First-principles data

[HSE06-D3(BJ)//r2SCAN+rVV10] hydroxylated monoclinic ZrO2(-111) with terminal OH at 2.3, bridging OH at 2.3 and H2O at 2.3 per nm², etch step *Zr + *OH + HF(g) + NH3(g) → *Zr-F + H2O(g) + NH3(g) (HF turning OH into H2O, with NH3 as the proton's relay), 1.33 nm² cell (remark: not checked against measurements): energy of co-adsorption of both molecules prior to reaction (exothermic negative) = -2.10 eV, reaction energy from separated reactants to separated products = -0.23 eV, E(separated products) − E(separated reactants) at the best site found = -0.47 eV
[HSE06-D3(BJ)//r2SCAN+rVV10 with a CCSD(T) cluster correction] SiO2(101) surface in the α-cristobalite phase with a silanol number of 4.9 OH/nm² (single silanols), etch step (*NH)2(*O)SiF + HF(g) + H2O(g) → (*NH)2SiF2 + *OH + H2O(g) (HF breaking the Si-O back bond, with H2O as the proton's relay; NH in place of two of the site's O neighbours), 1.63 nm² cell (remark: not checked against measurements): energy of co-adsorption of both molecules prior to reaction (exothermic negative) = -1.10 eV, reaction energy from separated reactants to separated products = 0.02 eV, relative energy of the adsorbed product state (separated reactants = 0) = -0.67 eV, desorption energy E_des of the volatile product = 0.70 eV
[RPBE//r2SCAN+rVV10] Si(110), with one H on each top Si atom, etch step (*Si)(*SiH)2Si(OH) + H2O(g) + NH3(g) → (*SiH)2Si(OH)2 + *SiH + NH3(g) (H2O breaking the Si-Si back bond, with NH3 as the proton's relay), 1.25 nm² cell (remark: not checked against measurements): energy of co-adsorption of both molecules prior to reaction (exothermic negative) = -0.39 eV, reaction energy from separated reactants to separated products = -0.15 eV, relative energy of the adsorbed product state (separated reactants = 0) = -0.13 eV, desorption energy E_des of the volatile product = -0.02 eV
[r2SCAN+rVV10] (100)-oriented Si0.5Ge0.5 with every surface dimer passivated as Si–OH and Ge–H, on alternate sides of the dimer row, etch step (*GeH)(*Si)2Si(OH) + H2O(g) + H2O(g) → (*Si)2Si(OH)2 + *GeH2 + H2O(g) (H2O breaking the Si-Ge dimer bond, with a second H2O as the proton's relay), at the Si that starts bonded to O at 1.66, Si at 2.35, Si at 2.36 and Ge at 2.47 Å, whose 2.47 Å bond breaks, 1.22 nm² cell (remark: not checked against measurements; one random arrangement of the alloy): energy of co-adsorption of both molecules prior to reaction (exothermic negative) = -1.35 eV, reaction energy from separated reactants to separated products = -1.08 eV, relative energy of the adsorbed product state (separated reactants = 0) = -1.45 eV, desorption energy E_des of the volatile product = 0.36 eV
[RPBE//r2SCAN+rVV10] a-Si3N4 surface model with 4.3 NH2 sites and 4.3 NH sites per nm², etch step (*N)3Si(NH2) + HF(g) + NH3(g) → (*N)2SiF(NH2) + *NH + NH3(g) (HF breaking the Si-N back bond, with NH3 as the proton's relay), at the Si that starts bonded to N at 1.72, N at 1.75, N at 1.77 and N at 1.77 Å, whose 1.77 Å bond breaks, 1.16 nm² cell (remark: not checked against measurements; one patch of a glass that a learned potential made; one site of one small amorphous model; the surface is metastable, as it has a lower form): energy of co-adsorption of both molecules prior to reaction (exothermic negative) = -0.73 eV
[RPBE//r2SCAN+rVV10] amorphous Si2N2O with surface concentrations [NH2] = 1.7 nm⁻², [OH] = 3.4 nm⁻² and [NH] = 3.4 nm⁻², etch step (*O)Si(OH)3 + H2O(g) + H2O(g) → *OH + H2O(g) + Si(OH)4(g) (H2O breaking the last Si-O back bond, with a second H2O as the proton's relay; once the site has reacted with 2 H2O), at the Si that starts bonded to O at 1.62, O at 1.63, O at 1.63 and O at 1.68 Å, whose 1.68 Å bond breaks, 1.18 nm² cell (remark: not checked against measurements; one patch of a glass that a learned potential made; one site of one small amorphous model; the surface is metastable, as it has a lower form): energy of co-adsorption of both molecules prior to reaction (exothermic negative) = -0.69 eV
[r2SCAN+rVV10] a-Ta2O5 (4.7 OH/nm²), etch step *Ta + *OH + HF(g) + HF(g) → *Ta-F + HF(g) + H2O(g) (HF turning OH into H2O, with a second HF as the proton's relay), at a site with one Ta that starts bonded to O at 1.88, O at 1.89, O at 1.90, O at 1.91 and O at 2.05 Å, 1.27 nm² cell (remark: not checked against measurements; one patch of a glass that a learned potential made; the surface is metastable, as it has a lower form): energy of co-adsorption of both molecules prior to reaction (exothermic negative) = -1.44 eV, reaction energy from separated reactants to separated products = -0.41 eV, E(separated products) − E(separated reactants) at the best site found = -0.56 eV, relative energy of the adsorbed product state (separated reactants = 0) = -1.77 eV, E_des (both gaseous products together) = 1.36 eV
[ωB97M-V//r2SCAN+rVV10] chlorinated rutile TiO2(110), with 2.6 terminal Cl and 2.6 bridging Cl per nm², etch step *TiCl + *O + HF(g) + H2O(g) → *TiCl-F + *O-H + H2O(g) (HF splitting its H-F bond over TiCl and O, with H2O as the proton's relay), 1.15 nm² cell (remark: not checked against measurements; includes the strain of a crowded layer; sensitive to the slab's thickness): E_ads of both molecules together before reaction (negative if bound) = -2.08 eV
[rev-vdW-DF2//r2SCAN+rVV10] Ge(111), with one Br on each top Ge atom, etch step (*Ge)3GeBr + H2O(g) + H2O(g) → (*Ge)3Ge(OH) + HBr(g) + H2O(g) (H2O replacing Br, with a second H2O as the proton's relay), 1.25 nm² cell (remark: not checked against measurements): E_ads of both molecules together before reaction (negative if bound) = -0.47 eV, reaction energy from the separated reactants to the separated products = 0.66 eV, reaction energy with products still adsorbed, relative to the separated reactants = -0.07 eV, combined desorption energy of the two gas-phase products = 0.73 eV